DFT results

1. C5H10N2NiO8 (P-1), at 2 GPa: r²SCAN+rVV10 net magnetization 0.08 μ_B/atom
2. lutetium silver molybdenum oxide (LuAgMo2O8) (#164), at a pressure of 10 GPa: HSE06 electron effective mass 1.65 m0
3. Y5Cu4Ga (P4/mmm), +2.4% uniaxial strain along [001]: r2SCAN (remark: doubtful) E(ε) − E(0) 3.962 meV/atom
4. lanthanum indium oxide (La4In2O) (#139): MACE-MPA-0 (machine-learned potential) VRH shear modulus G 20.88 GPa, E_VRH 55.20 GPa, elastic constant C11 86.84 GPa, elastic constant C12 36.69 GPa, elastic constant C13 35.07 GPa, elastic constant C33 77.94 GPa